DFT results

Sn2SiSe4 (space group Cm) / r2SCAN+rVV10 / ΔE<sub>f</sub>: -0.41 eV/atom
K1 O6 Pa1 Te1 (space group P-31c, #163) / r²SCAN / ΔE<sub>f</sub>: -2.27 eV/atom
Cu2 Ga4 Y3 (space group C2/m, #12) / r²SCAN / ΔE<sub>f</sub>: -0.64 eV/atom
Mg17PdAl11 (space group Cm) / r²SCAN / ΔE<sub>f</sub>: -0.08 eV/atom
Hg3 K2 S8 Ta2 (space group C2, #5) / r2SCAN+rVV10 / ΔE<sub>f</sub>: -0.88 eV/atom
Cr2Ru3Rh4 (space group P-1) / r²SCAN / ΔE<sub>f</sub>: -0.03 eV/atom
ordered Hf<sub>1.5</sub>Zr<sub>0.5</sub>N (space group P-3m1, #164) / r²SCAN / ΔE<sub>f</sub>: -1.36 eV/atom
Cl3 Eu3 Li1 O4 Si1 (space group Pmna, #53) / r²SCAN / ΔE<sub>f</sub>: -2.94 eV/atom
B2 Ba2 K1 Na1 O6 (space group C2/m, #12) / r²SCAN / ΔE<sub>f</sub>: -2.72 eV/atom
Pt1 Rh2 Sc3 (space group P4/mmm, #123) / r²SCAN / ΔE<sub>f</sub>: -1.14 eV/atom
Cu3 O12 Ta2 Ti2 (space group C2/m, #12) / r²SCAN / ΔE<sub>f</sub>: -2.41 eV/atom
Ag1 Al1 F5 (space group Immm, #71) / r²SCAN / ΔE<sub>f</sub>: -2.72 eV/atom
Cu4 Ni1 Pd1 (space group P4/mmm, #123) / r²SCAN / ΔE<sub>f</sub>: -0.01 eV/atom
Cu1 Mg4 Pt1 (space group I422, #97) / r²SCAN / ΔE<sub>f</sub>: -0.43 eV/atom
Pb2Mo(PO4)(P2O7) (space group P21/c) / r2SCAN+U / ΔE<sub>f</sub>: -2.29 eV/atom
Ga1 Sb1 Te2 (space group R-3m, #166) / r2SCAN+rVV10 / ΔE<sub>f</sub>: -0.13 eV/atom